{"compound": "monoclinic HfO2 (P21/c) with compensating vacancies on 3.12% of the O sites and 6.25 cat.% Sr successively filling adjacent cation planes perpendicular to the b axis of the polar phase", "system": "stress-free, Hf30Sr2O62 cell", "method": "r2SCAN", "average low-frequency dielectric constant at constant strain": 17.4, "smallest principal value of ε_r^S (static)": 14.5, "intermediate principal static dielectric constant (strain-clamped)": 18.1, "highest principal static relative permittivity at constant strain": 19.6}